Computed values

## rhombohedral thallium bismuth sulfide (No. 166)
r2SCAN+SOC results
remark: The undoped crystal's own electrons and holes change the coefficient by 10 μV/K or more up to 10¹⁸ per cm³ at 300 K, up to 10¹⁹ at 600 K and up to 10¹⁹ at 900 K, and the second set's often at heavier doping and lower temperature too. Those values, of which some even have their sign reversed, hang on the gap, and on giving electrons and holes the same relaxation time. r2SCAN usually makes a gap too narrow. HSE06 gives these bands a gap of 0.27 eV
Seebeck coefficient along a at zero doping and T = 300 K: -37 uV/K
Seebeck coefficient along a at zero doping and T = 600 K: -43 uV/K
Seebeck coefficient along a at zero doping and T = 900 K: -44 uV/K
Seebeck coefficient along c at zero doping and T = 300 K: 0 uV/K
Seebeck coefficient along c at zero doping and T = 600 K: -22 uV/K
Seebeck coefficient along c at zero doping and T = 900 K: -25 uV/K

## monoclinic AgGa₅Te₈ (No. 5)
HSE06+SOC results
thermoelectric power of the undoped crystal at 300 K: -440 uV/K
thermoelectric power of the undoped crystal at 600 K: -276 uV/K
thermoelectric power of the undoped crystal at 900 K: -205 uV/K

## hexagonal MoS₄W (No. 187)
HSE06+SOC results
thermoelectric power of the undoped crystal at 900 K: -71 uV/K

## orthorhombic Ca₃Sn₂Sr (No. 26)
HSE06+SOC results
thermoelectric power of the undoped crystal at 300 K: -192 uV/K
thermoelectric power of the undoped crystal at 600 K: -120 uV/K
thermoelectric power of the undoped crystal at 900 K: -120 uV/K

## RuPSe (P21/c)
HSE06+SOC results
intrinsic Seebeck coefficient along the direction of highest electrical conductivity at 600 K: 304 uV/K
intrinsic Seebeck coefficient along the direction of highest electrical conductivity at 900 K: 188 uV/K
intrinsic thermopower along the second most conductive direction at 600 K: -128 uV/K
intrinsic thermopower along the second most conductive direction at 900 K: -36 uV/K
intrinsic thermopower along the third most conductive direction at 600 K: 396 uV/K
intrinsic thermopower along the third most conductive direction at 900 K: 282 uV/K

## orthorhombic CaCuSeTe₂Y (No. 63)
r2SCAN+SOC results
remark: The undoped crystal's own electrons and holes change the coefficient by 10 μV/K or more up to 10¹⁹ per cm³ at 900 K, and the second set's often at heavier doping and lower temperature too. Those values hang on the gap, and on giving electrons and holes the same relaxation time. r2SCAN usually makes a gap too narrow. HSE06 gives these bands a gap of 1.01 eV
thermoelectric power of the undoped crystal at 600 K: -11 uV/K
thermoelectric power of the undoped crystal at 900 K: -34 uV/K

## monoclinic Cu₂HgS₃SeSn (No. 8)
HSE06+SOC results
intrinsic Seebeck coefficient along the direction of highest electrical conductivity at 600 K: -365 uV/K
intrinsic Seebeck coefficient along the direction of highest electrical conductivity at 900 K: -236 uV/K
intrinsic thermopower along the second most conductive direction at 600 K: -321 uV/K
intrinsic thermopower along the second most conductive direction at 900 K: -200 uV/K
intrinsic thermopower along the third most conductive direction at 600 K: -380 uV/K
intrinsic thermopower along the third most conductive direction at 900 K: -237 uV/K

## rocksalt erbium arsenide
r2SCAN+SOC results
remark: The undoped crystal's own electrons and holes change the coefficient by 10 μV/K or more up to 10²⁰ per cm³ at 300 K, up to 10²¹ at 600 K and up to 10²¹ at 900 K, and the second set's often at heavier doping and lower temperature too. Those values, of which some even have their sign reversed, hang on the overlap, and on giving electrons and holes the same relaxation time. r2SCAN can close a real gap. In the DFT code and without spin-orbit coupling, HSE06 gives these bands no gap
thermoelectric power of the undoped crystal at 300 K: -7 uV/K
thermoelectric power of the undoped crystal at 600 K: -14 uV/K
thermoelectric power of the undoped crystal at 900 K: -19 uV/K